At the r²SCAN+U and HSE06 level, the barium iron oxide Ba3FeO4 [R-3c] shows an electronic dielectric constant of 3.93, an ε_ion of 19.2, a RI of 1.98, a birefringence of 0.035, a reflectivity below the band gap of 0.109 and an α_el of 17.8 Å³ per formula unit.

At the HSE06 level, MnGaF5·2H2O [Imma] shows an electronic dielectric constant of 2.10, a RI of 1.45, a birefringence of 0.032, a reflectivity below the band gap of 0.034 and an α_el of 8.58 Å³ per formula unit.

At the HSE06 level, InHf3F15 [R-3c] shows an electronic dielectric constant of 2.44, a RI of 1.56, a birefringence of 0.001, a reflectivity below the band gap of 0.048 and an α_el of 18.0 Å³ per formula unit.

At the r²SCAN level, Bi2O9Se3 [P21/c] shows an electronic dielectric constant of 4.18, an ε_ion of 16.1, a RI of 2.05, a birefringence of 0.055, a reflectivity below the band gap of 0.118 and an α_el of 26.9 Å³ per formula unit.

At the r²SCAN and r²SCAN+rVV10 level, P2S8Sr3 [R-3c] shows an electronic dielectric constant of 4.01, an ε_ion of 4.00, a RI of 2.00, a birefringence of 0.014, a reflectivity below the band gap of 0.111 and an α_el of 40.2 Å³ per formula unit.

At the r²SCAN level, sodalite-type ClGa3Li4O12Si3 shows an electronic dielectric constant of 2.52, an ε_ion of 2.87, a RI of 1.59, a birefringence of 0.000, a reflectivity below the band gap of 0.051 and an α_el of 24.6 Å³ per formula unit.

At the HSE06 level, AsCrO4 [Imma] shows an electronic dielectric constant of 3.41, a RI of 1.85, a birefringence of 0.099, a reflectivity below the band gap of 0.089 and an α_el of 8.16 Å³ per formula unit.

According to HSE06, the gallium titanium tantalum oxide GaTiTaO6 [P42nm] has an electronic dielectric constant of 4.97, a RI of 2.23, a birefringence of 0.135, a reflectivity below the band gap of 0.145 and an α_el of 13.1 Å³ per formula unit.

According to HSE06, the thallium terbium sulfide TlTbS2 [R-3m] has an electronic dielectric constant of 6.41, a RI of 2.53, a birefringence of 0.109, a reflectivity below the band gap of 0.188 and an α_el of 15.9 Å³ per formula unit.

According to r²SCAN, La2Bi4O9 [C2] has an electronic dielectric constant of 5.50, an ε_ion of 34.4, a RI of 2.35, a birefringence of 0.091, a reflectivity below the band gap of 0.162 and an α_el of 36.3 Å³ per formula unit.

At the PBEsol+U level, the tin vanadium oxide SnV3O8 [P1] shows an electronic dielectric constant of 8.87, an ε_ion of 17.2, a RI of 2.98, a birefringence of 0.299, a reflectivity below the band gap of 0.247 and an α_el of 21.4 Å³ per formula unit.

At the HSE06 level, NH4GdP4O12 [C2/c] shows an electronic dielectric constant of 2.58, a RI of 1.61, a birefringence of 0.006, a reflectivity below the band gap of 0.054 and an α_el of 19.9 Å³ per formula unit.

At the HSE06 level, GeKLaS4 [P21] shows an electronic dielectric constant of 4.37, a RI of 2.09, a birefringence of 0.249, a reflectivity below the band gap of 0.125 and an α_el of 23.2 Å³ per formula unit.

At the HSE06 level, Mn(H2PO4)2·2H2O [P21/c] shows an electronic dielectric constant of 2.41, a RI of 1.55, a birefringence of 0.069, a reflectivity below the band gap of 0.047 and an α_el of 14.6 Å³ per formula unit.

At the r²SCAN level, the lead zirconium oxide PbZrO4 [I41md] shows an electronic dielectric constant of 5.47, an ε_ion of 21.4, a RI of 2.34, a birefringence of 0.134, a reflectivity below the band gap of 0.161 and an α_el of 11.5 Å³ per formula unit.

According to r²SCAN+U and HSE06, the strontium cobalt ruthenium oxide Sr3CoRuO6 [C2/c] has an electronic dielectric constant of 4.32, an ε_ion of 8.50, a RI of 2.08, a birefringence of 0.189, a reflectivity below the band gap of 0.123 and an α_el of 18.7 Å³ per formula unit.

Measurements on BrTl (Pm-3m) find a refractive index of 2.302 (long-wavelength limit, n infinity). Measurements on BrTl (cubic, Pm-3m) find an electronic permittivity of 5.34. At the HSE06 level, NaCl-type BrTl shows an electronic dielectric constant of 4.57, a RI of 2.14, a birefringence of 0.000, a reflectivity below the band gap of 0.131 and an α_el of 9.33 Å³ per formula unit.

In experiments on Hg6O7Si2 (C2/m), the refractive index is 2.1 (at 589 nm, least principal value). According to HSE06, edgarbaileyite (Hg6O7Si2) has an electronic dielectric constant of 4.92, a RI of 2.22, a birefringence of 0.427, a reflectivity below the band gap of 0.143 and an α_el of 34.6 Å³ per formula unit.

At the r²SCAN+U and HSE06 level, tetragonal NiO4Pr2 [I4/mmm] shows an electronic dielectric constant of 4.67, an ε_ion of 33.1, a RI of 2.16, a birefringence of 0.100, a reflectivity below the band gap of 0.135 and an α_el of 12.1 Å³ per formula unit.

According to r²SCAN, NaAlMo2O8 [C2/c] has an electronic dielectric constant of 3.14, an ε_ion of 4.50, a RI of 1.77, a birefringence of 0.031, a reflectivity below the band gap of 0.077 and an α_el of 16.7 Å³ per formula unit.

According to r²SCAN, Ba2Pd(PO4)2 [C2/m] has an electronic dielectric constant of 3.01, an ε_ion of 3.79, a RI of 1.73, a birefringence of 0.159, a reflectivity below the band gap of 0.072 and an α_el of 20.3 Å³ per formula unit.

At the r²SCAN+U and HSE06 level, the cadmium manganese oxide CdMn2O4 [I41/amd] shows an electronic dielectric constant of 4.62, an ε_ion of 6.75, a RI of 2.15, a birefringence of 0.237, a reflectivity below the band gap of 0.133 and an α_el of 11.0 Å³ per formula unit.

Experiment gives Cs2CuCl4 (Pnma) a refractive index of 1.625 (at 589 nm, least principal value). At the HSE06 level, the cesium copper chloride Cs2CuCl4 [Pnma] shows an electronic dielectric constant of 2.80, a RI of 1.67, a birefringence of 0.051, a reflectivity below the band gap of 0.063 and an α_el of 19.8 Å³ per formula unit.

According to r²SCAN, As4Be2SiSn [I-4] has an electronic dielectric constant of 10.6, an ε_ion of 1.47, a RI of 3.25, a birefringence of 0.063, a reflectivity below the band gap of 0.281 and an α_el of 29.9 Å³ per formula unit.